diamond cubic silicon [Fd-3m], Ta interstitial (Ta(i)), charge +2, spin 3/2, about Td symmetry, nucleus: Si with 4 Si at 2.35 to 2.36 Å, 6.1 Å from the atom with the most spin, mean of 24 alike / PBEsol on HSE06 geometries (remark: sensitive to the k-mesh; the isotropic part lacks core polarization) / ²⁹Si Fermi contact term -1.44 MHz / silicon-29 dipolar hyperfine coupling constant (A∥ − A_iso)/2 -0.38 MHz